Simulation summary

DFT-PBEsol gives K4Na3AgO4 (I-42m) a Hill-averaged shear modulus G<sub>H</sub> of 16.34 GPa, an E<sub>VRH</sub> of 43.53 GPa, an ω<sub>max</sub>(Γ) of the simulation cell of 329.5 cm^-1, a ΔE<sub>mix</sub> vs. P4/nmm KNaO and P4/nmm KAgO of -1.356 meV/atom, an isotropic Poisson ratio (VRH) of 0.332 and a polycrystalline P-wave velocity of 4.404 km s⁻¹. DFT (LDA) predicts that monoclinic Ge<sub>3</sub>PbSe<sub>2</sub>Te<sub>2</sub> (Cm, No. 8) has an E<sub>f</sub> of -0.20 eV per atom. DFT-HSE06 gives monoclinic Hg<sub>2</sub>MgS<sub>4</sub>Se<sub>2</sub>Zn<sub>3</sub> (Pm, No. 6) a mean Zn–neighbor distance (4 nearest neighbors) of 2.420 Å and a mean Mg–neighbor distance (4 nearest neighbors) of 2.466 Å. DFT (LDA) gives hexagonal SeTe<sub>2</sub> (P6<sub>3</sub>mc, No. 186) (at 3 GPa) a lowest zone-center optical phonon frequency (negative if imaginary) of 39.57 cm^-1. DFT-PBEsol gives orthorhombic BaGaPtSn<sub>2</sub> (Imm2, No. 44) a V/N of 24.8 Å3/atom. PET-OMat-S (machine-learned potential) gives C11b PdTi<sub>2</sub> (ε<sub>biax</sub> = -1.5% in the (100) plane) a lowest zone-center optical phonon frequency (negative if imaginary) of 153.1 cm^-1. DFT-PBEsol predicts that Zr3Pd4Bi2As2 (I-42m) (remark: doubtful) has a static ε<sub>r</sub> of 24.7. DFT-HSE06 gives rhombohedral CsI<sub>6</sub>Nb (R-3m, No. 166) a calculated E<sub>g</sub> of 1.33 eV.